DFT results

| formula | symmetry | functional | volume [Å³ per atom] |
|---|---|---|---|
| ordered Mg$_{0.5}$Cd$_{0.25}$Zn$_{0.25}$Se | C2/m | DFT (PBEsol) | 20 |